Calculated properties

crystal	symmetry	system	expt.	functional	remark	result
monoclinic ordered Sn<sub>0.5</sub>Ge<sub>0.5</sub>C	Cm	-	-	DFT (LDA)	-	energy of mixing from SnC and GeC in the P63mc structure 26.86 meV/atom
MoReS4	Pmmn	-	-	rev-vdW-DF2	-	volume 17.6 Å³/atom
orthorhombic PtZrGe<sub>2</sub>	Pmn2<sub>1</sub>	neutral Pt-on-Ge antisite defect (PtGe) (9-fold site), periodic cell with 32 atoms	-	DFT-PBEsol	-	density of states within about 0.4 eV of the Fermi level 0.391 states/eV per atom
monoclinic SnZrS<sub>2</sub>Se<sub>2</sub>	Pm	-	-	PBE+D3(BJ)	-	volume 24.0 Å³/atom
monoclinic SnGe<sub>2</sub>N<sub>4</sub>(010) surface	P2<sub>1</sub>/m	8.0-Å-thick slab	-	SCAN	-	ionization potential 6.00 eV
trigonal ordered Sn<sub>0.5</sub>Si<sub>0.5</sub>C	P3m1	-	-	HSE06@PBE	-	calculated widest gap near the Fermi level 1.875 eV; calculated gap between filled and empty levels 1.875 eV
monoclinic Sn<sub>2</sub>HfS<sub>5</sub>Se	Cm	2D slab, 1L nanosheet	-	MACE-MPA-0 (machine-learned potential)	doubtful: it includes the strain energy of another functional's geometry	formation energy -0.74 eV/atom
monoclinic CaSb<sub>2</sub>(010) surface	P2<sub>1</sub>/m	10.7-Å-thick slab	-	PET-OMat-S (machine-learned potential)	-	surface energy 0.51 J/m2
cubic ordered HgTe<sub>0.75</sub>Se<sub>0.25</sub>	P-43m	-	-	PBE+D4	-	highest zone-centre vibration of the computed cell 151.7 cm⁻¹; energy of mixing from HgTe and HgSe in the F-43m structure 7.435 meV/atom
CrTi3ZrN5	I4mm	-	-	DFT-HSE06	-	magnetic moment 0.22 μB/atom
tetragonal NiRuSi<sub>4</sub>(101) surface	P4/mmm	12.8-Å-thick slab	-	PET-OMat-S (machine-learned potential)	-	surface energy 1.03 J/m2
monoclinic Bi<sub>8</sub>O<sub>8</sub>Te<sub>3</sub>Se	C2/m	-	-	DFT-PBEsol	-	bulk modulus 82 GPa
monoclinic ordered Mg<sub>0.5</sub>Zn<sub>0.5</sub>VF<sub>5</sub>	C2	-	-	LDA+U	-	calculated band gap 2.12 eV
monoclinic Ga<sub>2</sub>O<sub>3</sub>(100) surface	-	17.9-Å-thick slab	bulk Ga2O3 (β, C2/m): smallest direct gap = 4.9 eV (ARPES)	revPBE	-	calculated smallest direct gap 2.333 eV
monoclinic HfSSe	C2/m	-	-	PBE+D3(BJ)	-	volume 23.0 Å³/atom
beta-Si<sub>3</sub>N<sub>4</sub>(0001) surface	P6<sub>3</sub>/m	5.8-Å-thick slab	Si3N4 (phase not stated): mean surface energy = 1.8 J/m² (clean powder)	DFT (LDA)	-	surface energy 3.17 J/m2
Co	-	(111)-cut slab, approximately 14 Å thick, with Rh on the outermost Co sites	-	LDA (VWN)	-	magnetic moment 1.29 μB/atom
monoclinic ordered HfSi<sub>0.5</sub>Ge<sub>0.5</sub>Te<sub>4</sub>	Cm	-	-	PBE+D3(BJ)	-	density 7.407 g/cm³; mean distance to the nearest neighbour 2.716 Å; lattice constant a 15.52 Å; lattice constant b 3.947 Å; lattice constant c 10.82 Å; β of the conventional cell 90.21 °
Ga2AlP2Sb	-	(11-20) film, about 8 Å thick (on the ordered crystal's own axes)	-	TPSS	-	ionization potential 5.03 eV
orthorhombic In<sub>2</sub>BAs<sub>3</sub>(100) surface	Imm2	9.8-Å-thick slab	-	PW91	-	ionization potential 4.80 eV
FePd	P-6m2	(11-20) surface, 6.8 Å film	-	DFT-PBE	-	magnetic moment 1.69 μB/atom
loellingite FeAs<sub>2</sub>(100) surface	-	10.5-Å-thick slab	-	rev-vdW-DF2	doubtful	surface energy 2.26 J/m2
SnSi3	Pmn21	(100) surface, 6.0 Å film, hydrogen-capped	-	rVV10	doubtful: it includes the strain energy of another functional's geometry	surface energy relative to the bulk and H2 molecules 0.298 J/m²
ZrMoN2	P-6m2	-	-	PET-OMat-S (machine-learned potential)	-	lowest optical phonon at the zone centre (negative if imaginary) 173.9 cm⁻¹
monoclinic ordered Ge<sub>0.75</sub>Si<sub>0.25</sub>O<sub>2</sub>	C2/m	neutral H interstitial (H<sub>i</sub>), relative to the pure elements, supercell of 36 atoms	-	DFT-r2SCAN	-	formation energy 2.93 eV
2H-SiC(10-10) surface	P6<sub>3</sub>mc	hydrogen-terminated film, 13.3 Å thick	-	DFT-PBEsol	-	electron affinity 2.47 eV
rhombohedral PbMg<sub>5</sub>	R32	neutral Mg vacancy (VMg) (next to 9 Mg and 3 Pb), magnesium-rich, 24 atoms/cell	-	TPSS	doubtful: it includes the strain energy of another functional's geometry	formation energy 0.49 eV
hexagonal VB<sub>2</sub>(11-20) surface	-	7.5-Å-thick slab	-	DFT-PBE	-	density of states within about 0.2 eV of the Fermi level 0.360 states/eV per atom
cubic B<sub>4</sub>Sb<sub>3</sub>P	P-43m	-	-	DFT-PBE	-	calculated band gap 0.82 eV
rhombohedral GaCuSTe(11-20) surface	R3m	7.9-Å-thick slab	-	PBE+D3(BJ)	doubtful: it includes the strain energy of another functional's geometry	surface energy 0.48 J/m2
monoclinic NiCoSi<sub>2</sub>(001) surface	P2<sub>1</sub>	8.9-Å-thick slab	-	PET-OMat-S (machine-learned potential)	-	surface energy 1.17 J/m2
trigonal AlGa<sub>2</sub>N<sub>3</sub>	P3m1	substitutional Hg on the Ga site (HgGa) (site 2 of 2), 1-in-8 replacement	-	DFT-PBE	-	lattice constant a 3.207 Å; lattice constant c 7.938 Å; mean distance from the doped site to its 4 nearest neighbours 2.222 Å; change in volume per atom 3.462 %